GGA-PBEsol predicts that a random distribution of Re on the Cu sublattice of CuAl₂ [I4/mcm, #140] (concentration 36% on the copper sublattice, 11.9 per 100 sites overall) (remark: not fully relaxed) has a typical Re–Re NN distance of 3.68 Å, a typical separation of Re from its nearest Cu neighbour of 2.55 Å, a typical separation of Re from its nearest Al neighbour of 2.54 Å, a typical Cu–Cu NN distance of 2.41 Å, a typical separation of Cu from its nearest Al neighbour of 2.53 Å and a typical Al–Al NN distance of 2.79 Å.